Task: estimate the DD-PBE0 on r²SCAN+rVV10 geometries result for a periodic anatase TiO$_{2}$/ZrO$_{2}$ (001) heterostructure (periodic 2/2 stack of cation planes, vanishing stress tensor, sp. gr. P21/m) (remark: not checked against measurements).
Answer: calculated bandgap 4.39 eV

Q: What does HSE06 on r²SCAN+rVV10 geometries give for Hf$_{0.5}$Zr$_{0.5}$O$_{2}$ in the polar orthorhombic Pca2_1 structure with Y replacing 3.12% and Gd replacing 3.12% of the cations, charge-balanced by vacancies on 1.56% of the O sites (mechanically free, single SQS configuration Hf$_{15}$Zr$_{15}$YGdO$_{63}$, uniform polarization flip, spacer layers turn polar and polar layers turn into spacers) (remark: 4f levels left out)?
A: The calculated bandgap (at the transition state) is 5.17 eV.

Q: What does GGA-PBEsol give for (Y, Nb) co-doped SrHfO$_{3}$ perovskite (1 Y and 1 Nb on Hf sites per 8 f.u.) (lowest in energy of the arrangements tried, relaxed to σ$_{ij}$ = 0, P-1 space group) (remark: not checked against measurements)?
A: The calculated bandgap is 2.91 eV.

Task: estimate the DFT-LDA result for Dy-doped layered hexagonal GaN (8.33% of cation sites, layers held flat) (stress-free, Ga$_{44}$Dy$_{4}$N$_{48}$ SQS supercell, one configuration) (remark: the same calculation in HSE06 missed its lab check; 4f levels left out).
Answer: calculated bandgap (counting any defect levels) 1.54 eV

Q: What does GGA-PBEsol give for ferroelectric orthorhombic (Pca2_1) Hf$_{0.5}$Zr$_{0.5}$O$_{2}$ with 1.56% uncompensated oxygen vacancies (per O site) ((001) film, +2% epitaxial strain, one Hf$_{16}$Zr$_{16}$O$_{63}$ SQS supercell) (remark: not checked against measurements)?
A: The calculated bandgap (counting any defect levels) is 1.36 eV.

Q: What does HSE06 on r²SCAN+rVV10 geometries give for wurtzite GaN with Zn on 4.17% of the cation sites and Nb on 2.08% of the cation sites (stress-free, one quasi-random Ga45Zn2NbN48 cell, lowest unconstrained path found for polarization reversal in 48 formula units)?
A: The calculated bandgap (at the transition state) is 2.93 eV.

Task: estimate the HSE06 on r²SCAN+rVV10 geometries result for antipolar orthorhombic (Pbca) ZrO2 with Y on 6.25% of the cation sites and compensating vacancies on 1.56% of the O sites, with the dopants filling adjacent cation planes in turn, normal to the polar phase's c axis (σ = 0, Zr$_{30}$Y$_{2}$O$_{63}$ supercell) (remark: not checked against measurements).
Answer: calculated bandgap (counting any defect levels) 4.92 eV

Q: What does DFT-LDA give for Ge,Ti-codoped polar orthorhombic Hf$_{0.5}$Zr$_{0.5}$O$_{2}$ (Pca2₁) with 6.25% Ge and 6.25% Ti on the cation sites (stress-free, Hf$_{14}$Zr$_{14}$Ge$_{2}$Ti$_{2}$O$_{64}$ SQS supercell, one configuration) (remark: not checked against measurements)?
A: The calculated bandgap (counting any defect levels) is 3.04 eV.

Q: What does HSE06 on r²SCAN+rVV10 geometries give for non-polar orthorhombic (Pbcn) HfO2 with Y on 6.25% of the cation sites and Ta on 6.25% of the cation sites (stress-free, one quasi-random Hf28Y2Ta2O64 cell) (remark: not checked against measurements)?
A: The calculated bandgap (counting any defect levels) is 5.91 eV.

Task: estimate the GGA-PBEsol result for Al-doped layered hexagonal Ga$_{0.75}$Sc$_{0.25}$N (16.7% of cation sites, layers held flat) (stress-free, Ga$_{28}$Sc$_{12}$Al$_{8}$N$_{48}$ SQS supercell, one configuration) (remark: the same calculation in HSE06 missed its lab check).
Answer: calculated bandgap (counting any defect levels) 1.79 eV

Q: What does HSE06 on r²SCAN+rVV10 geometries give for Hf$_{0.5}$Zr$_{0.5}$O$_{2}$ in the polar orthorhombic Pca2_1 structure with Gd replacing 6.25% and Si replacing 3.12% of the cations, charge-balanced by vacancies on 1.56% of the O sites (stress-free, Zr$_{15}$Hf$_{14}$Gd$_{2}$SiO$_{63}$ SQS supercell, one configuration) (remark: not checked against measurements; 4f levels left out)?
A: The calculated bandgap (counting any defect levels) is 5.25 eV.

Task: estimate the HSE06 on r²SCAN+rVV10 geometries result for the Pca21-Hf$_{0.5}$Zr$_{0.5}$O$_{2}$ 90° domain wall (head-to-tail, (101) plane) (a twin that exchanges a and c, by the operation (c,-b,a), cations ordered in planes that alternate along b) (remark: not checked against measurements).
Answer: calculated bandgap (of a single domain, on the supercell's k-mesh) 5.69 eV, calculated bandgap (with the walls, on the supercell's k-mesh) 5.25 eV, VBM position relative to the single-domain VBM 0.31 eV, E$_{c}$ − E$_{c}$(single domain) -0.12 eV and size of the potential step across the wall 0.14 eV

Q: What does HSE06 on r²SCAN+rVV10 geometries give for zb-GaN:La with La on 8.33% of cation sites (stress-free, Ga$_{44}$La$_{4}$N$_{48}$ SQS supercell, one configuration) (remark: this method missed its lab check)?
A: The calculated bandgap (counting any defect levels) is 2.75 eV.

Q: What does HSE06 on r²SCAN+rVV10 geometries give for Ce-doped polar orthorhombic (Pca2_1) ZrO$_{2}$ with Ce on 12.5% of cation sites, the dopants filling adjacent cation planes normal to the polar phase's c axis in turn (no applied stress, Zr$_{28}$Ce$_{4}$O$_{64}$ supercell, polarization reversed uniformly by way of the tetragonal phase)?
A: The calculated bandgap (at the transition state) is 3.92 eV.

Q: What does GGA-PBEsol give for wurtzite GaN with B on 4.17% of the cation sites (stress-free, one quasi-random Ga46B2N48 cell) (remark: the same calculation in HSE06 missed its lab check)?
A: The calculated bandgap (counting any defect levels) is 1.99 eV.

Task: estimate the r²SCAN+rVV10 result for a 180° ferroelectric domain wall lying in the (31-40) plane of wurtzite CuI (an IDB* broken by a kink at every 3.5 cells, which steps forward by shifting these kinks along) (remark: not checked against measurements; small changes of the gap are unreliable).
Answer: calculated bandgap (of a single domain, on the supercell's k-mesh) 1.73 eV, calculated bandgap (with the walls, on the supercell's k-mesh) 1.70 eV, VBM position relative to the single-domain VBM -0.05 eV and E$_{c}$ − E$_{c}$(single domain) -0.08 eV

Q: What does r²SCAN give for polar o-Hf$_{0.5}$Zr$_{0.5}$O$_{2}$ with 6.25% of the cations replaced by Lu and 1.56% of the O sites left vacant as compensation ((001) film, 0% epitaxial strain, one Hf$_{15}$Zr$_{15}$Lu$_{2}$O$_{63}$ SQS supercell) (remark: not checked against measurements)?
A: The calculated bandgap (counting any defect levels) is 3.88 eV.

Task: estimate the GGA-PBEsol result for rutile TiO2 with 1 Al for Ti and 1 F for O in 8 formula units (lowest arrangement found, (110) film at -2% biaxial strain, space group Cm) (remark: not checked against measurements).
Answer: calculated bandgap 2.13 eV

Task: estimate the HSE06 on r²SCAN+rVV10 geometries result for In,Ta-codoped polar orthorhombic HfO$_{2}$ (Pca2₁) with 3.12% In and 3.12% Ta on the cation sites (zero external stress, single Hf$_{30}$InTaO$_{64}$ SQS cell, lowest-lying free (unconstrained) switching path found, 32-f.u. cell).
Answer: calculated bandgap (at the transition state) 5.43 eV

Task: estimate the r²SCAN+rVV10 result for the 180° domain wall on (11-20) in R3c LiNbO3 (the Y wall, at +2% biaxial strain across the polar axis) (remark: not checked against measurements).
Answer: calculated bandgap (of a single domain, on the supercell's k-mesh) 3.99 eV, calculated bandgap (with the walls, on the supercell's k-mesh) 3.51 eV, VBM position relative to the single-domain VBM 0.06 eV and E$_{c}$ − E$_{c}$(single domain) -0.42 eV

Task: estimate the DD-PBE0 on r²SCAN+rVV10 geometries result for a periodic (001) heterostructure of rutile-structured TiO$_{2}$ and HfO$_{2}$ (1 and 1 cation planes in turn, stress-free, space group Cmm2) (remark: not checked against measurements).
Answer: calculated bandgap 4.25 eV

Task: estimate the GGA-PBEsol result for polar o-HfO$_{2}$ with 3.12% of the cations replaced by Ca and 1.56% of the O sites left vacant as compensation (0% biaxial strain relative to the polar phase's (111) plane, lowest-energy orientation for this phase, one Hf$_{31}$CaO$_{63}$ SQS cell) (remark: not checked against measurements).
Answer: calculated bandgap (counting any defect levels) 3.64 eV

Task: estimate the HSE06 on r²SCAN+rVV10 geometries result for ZnO (wurtzite), Mg content 33.3% of cation sites ((0001) film with ε$_{xx}$ = ε$_{yy}$ = -2% in the film plane, one Zn$_{32}$Mg$_{16}$O$_{48}$ SQS supercell, all dipoles reversed together via the layered hexagonal structure).
Answer: calculated bandgap (at the transition state) 3.52 eV

Q: What does HSE06 on r²SCAN+rVV10 geometries give for 25 cat.% Zr-doped HfO$_{2}$ in the antipolar o-phase (Pbca) with the dopant atoms progressively filling adjoining cation layers perpendicular to the b direction of the ferroelectric cell (σ = 0, Hf$_{24}$Zr$_{8}$O$_{64}$ supercell)?
A: The calculated bandgap (counting any defect levels) is 5.84 eV.

Q: What does HSE06 on r²SCAN+rVV10 geometries give for polar orthorhombic (Pca21) HfO2 with La on 6.25% of the cation sites and Ta on 6.25% of the cation sites (stress-free, one quasi-random Hf28La2Ta2O64 cell, uniform polarization reversal through the tetragonal structure)?
A: The calculated bandgap (at the transition state) is 5.55 eV.

Task: estimate the GGA-PBEsol result for monoclinic P21/c HfO$_{2}$ with 6.25% cation-site In doping and 1.56% of O sites vacant for charge compensation (-2% biaxial strain relative to the polar phase's (001) plane, lowest-energy orientation for this phase, one Hf$_{30}$In$_{2}$O$_{63}$ SQS cell) (remark: not checked against measurements).
Answer: calculated bandgap (counting any defect levels) 3.38 eV

Q: What does HSE06 on r²SCAN+rVV10 geometries give for tetragonal (P42/nmc) ZrO2 with Sc on 3.12% of the cation sites and Nb on 3.12% of the cation sites (stress-free, one quasi-random Zr30ScNbO64 cell) (remark: not checked against measurements)?
A: The calculated bandgap (counting any defect levels) is 4.96 eV.

Task: estimate the HSE06 on r²SCAN+rVV10 geometries result for ZrO$_{2}$ with the antipolar Pbca structure (in-plane lattice fixed to the polar phase's (001) plane at -3% biaxial strain, most stable orientation of this phase) (remark: not checked against measurements).
Answer: calculated bandgap 5.44 eV

Task: estimate the HSE06 on r²SCAN+rVV10 geometries result for tetragonal P42/nmc ZrO$_{2}$ with Te substituting 6.25% of the cations (stress-free, Zr$_{30}$Te$_{2}$O$_{64}$ SQS supercell, one configuration) (remark: not checked against measurements).
Answer: calculated bandgap (counting any defect levels) 4.61 eV

Q: What does HSE06 on r²SCAN+rVV10 geometries give for the antipolar Pbca phase of HfO$_{2}$ with Mg substituted on 3.12% of the cation sites and 1.56% of the O sites vacant for charge compensation (+2% biaxial strain relative to the polar phase's (111) plane, lowest-energy orientation for this phase, one Hf$_{31}$MgO$_{63}$ SQS cell) (remark: not checked against measurements)?
A: The calculated bandgap (counting any defect levels) is 5.45 eV.

Task: estimate the r²SCAN+rVV10 result for a 180° ferroelectric domain wall lying in the (10-10) plane of wurtzite ZnO ((10-10) inversion domain boundary, IDB* structure, ε$_{xx}$ = ε$_{yy}$ = -3% with z ∥ c) (remark: not checked against measurements; small changes of the gap are unreliable).
Answer: calculated bandgap (of a single domain, on the supercell's k-mesh) 1.17 eV, calculated bandgap (with the walls, on the supercell's k-mesh) 1.15 eV, VBM position relative to the single-domain VBM 0.07 eV and E$_{c}$ − E$_{c}$(single domain) 0.05 eV

Q: What does DFT-LDA give for Si-doped antipolar orthorhombic Pbca HfO$_{2}$ with 6.25% of the cation sites occupied by Si (0% biaxial strain relative to the polar phase's (111) plane, lowest-energy orientation for this phase, one Hf$_{30}$Si$_{2}$O$_{64}$ SQS cell) (remark: not checked against measurements)?
A: The calculated bandgap (counting any defect levels) is 3.78 eV.